r²SCAN molecular dynamics gives the recoil ejection of AlCl from the surface of (111) surface of aluminum, initially bare, with 4.8 chlorine atoms added per square nanometer (kick along the outward normal to the group fragment of 1 Al and 1 Cl as a whole, which has 3 Al-Cl bonds to the surface and whose Al lies 2.08 Å below the highest atom, 0.83 nm² cell at 0 K, one trajectory after a recoil of 6.75 eV) an angle of its flight from the normal (as the AlCl3 comes clear) of 10 degrees, a kinetic energy of its lateral motion (as the AlCl3 comes clear) of 0.01 eV, a kinetic energy of its rotation and vibration (as the AlCl3 comes clear) of 2.35 eV, a kinetic energy of the slab (as the AlCl3 comes clear) of 0.55 eV and a largest displacement in the slab (as the AlCl3 comes clear) of 0.84 Å.